At the PBE level, Na3TaSe4 (I-43m) shows a lowest q = 0 optical phonon frequency ν_opt (minus sign if imaginary) of 55.66 cm^-1, a mean electronic dielectric constant ε_∞ of 5.590, an isotropically averaged refractive index n(λ → ∞) of 2.364 and a Δn (n_e − n_o) of 0.000.

At the MACE-MPA-0 (machine-learned potential) level, LaYTi2O6 (P4/mmm) shows a lowest q = 0 optical phonon frequency ν_opt (minus sign if imaginary) of -125.8 cm^-1.

According to PBE+D3(BJ), InGaSeTe (R3m) (-1.2% biaxial strain in the (0001) plane) has a lowest q = 0 optical phonon frequency ν_opt (minus sign if imaginary) of 41.33 cm^-1.

At the PBE+D3(BJ) level, 1T-VSe2 (P-3m1) (on the lattice of PtSe2) shows a lowest q = 0 optical phonon frequency ν_opt (minus sign if imaginary) of 112.6 cm^-1.

According to MACE-MPA-0 (machine-learned potential), Li2PbTa2O7 (I4/mmm) has a lowest q = 0 optical phonon frequency ν_opt (minus sign if imaginary) of -66.41 cm^-1.

At the PET-MAD-S 1.6 (machine-learned potential) level, Pb2CuWS6 (I4/m) shows a lowest q = 0 optical phonon frequency ν_opt (minus sign if imaginary) of -47.84 cm^-1.

At the spline MEAM (force field) level, hexagonal diamond Si (P6_3/mmc) (+1% biaxial strain in the (10-10) plane) shows a lowest q = 0 optical phonon frequency ν_opt (minus sign if imaginary) of 166.1 cm^-1.

According to PBE, Zn2STe (R3m) has a lowest q = 0 optical phonon frequency ν_opt (minus sign if imaginary) of 52.99 cm^-1.

According to SevenNet-0 (machine-learned potential), LaRuSi (P4/nmm) (-1.5% biaxial strain in the (001) plane) has a lowest q = 0 optical phonon frequency ν_opt (minus sign if imaginary) of 63.53 cm^-1.

According to PET-MAD-S 1.6 (machine-learned potential), WMo2N3 (P-3m1) has a lowest q = 0 optical phonon frequency ν_opt (minus sign if imaginary) of 72.57 cm^-1.

At the PET-MAD-S 1.6 (machine-learned potential) level, a sheet of ZnIn2S4 shows a lowest q = 0 optical phonon frequency ν_opt (minus sign if imaginary) of 16.91 cm^-1.

According to PET-OMat-S (machine-learned potential), Al2B3As5 (R3m) has a lowest q = 0 optical phonon frequency ν_opt (minus sign if imaginary) of 53.57 cm^-1.

At the PET-OMat-S+D3(BJ) (machine-learned potential) level, Y2S2Se (P-3m1) shows a lowest q = 0 optical phonon frequency ν_opt (minus sign if imaginary) of -41.74 cm^-1.

According to PET-MAD-S 1.6 (machine-learned potential), MgAg2 (Immm) has a lowest q = 0 optical phonon frequency ν_opt (minus sign if imaginary) of 107.3 cm^-1.

At the SevenNet-l3i5 (machine-learned potential) level, orthorhombic Cd2SnO4 shows a lowest q = 0 optical phonon frequency ν_opt (minus sign if imaginary) of 68.72 cm^-1.

At the SevenNet-l3i5 (machine-learned potential) level, LiNa2CuSe2 (P-6m2) shows a lowest q = 0 optical phonon frequency ν_opt (minus sign if imaginary) of 48.87 cm^-1.

At the CHGNet 0.3.0 (machine-learned potential) level, BiRuO3 (R3c) (remark: doubtful: it relaxed to a cell whose proportions differ from the given one's by over 8%) shows a lowest q = 0 optical phonon frequency ν_opt (minus sign if imaginary) of 66.11 cm^-1.

At the PBE level, Si3C5 (P-43m) (-0.75% biaxial strain in the (001) plane) shows a lowest q = 0 optical phonon frequency ν_opt (minus sign if imaginary) of 378.7 cm^-1.

At the rev-vdW-DF2 level, β-SnSe (+2% biaxial strain in the (010) plane) shows a lowest q = 0 optical phonon frequency ν_opt (minus sign if imaginary) of -62.39 cm^-1.

According to PBEsol, B4 ZnO (+1% uniaxial strain along [11-20]) has a lowest q = 0 optical phonon frequency ν_opt (minus sign if imaginary) of 94.09 cm^-1.

At the r2SCAN+D3(BJ) level, antifluorite Li2Te (Fm-3m) shows a lowest q = 0 optical phonon frequency ν_opt (minus sign if imaginary) of 265.5 cm^-1.

At the PBEsol level, rutile SnO2 (P42/mnm) (at 8 GPa) shows a lowest q = 0 optical phonon frequency ν_opt (minus sign if imaginary) of 58.77 cm^-1.

According to PET-OMat-S (machine-learned potential), Te2MoO9 (Cmmm) has a lowest q = 0 optical phonon frequency ν_opt (minus sign if imaginary) of -333.1 cm^-1.

According to MACE-MPA-0 (machine-learned potential), BaCdSn2O6 (R3) has a lowest q = 0 optical phonon frequency ν_opt (minus sign if imaginary) of 98.37 cm^-1.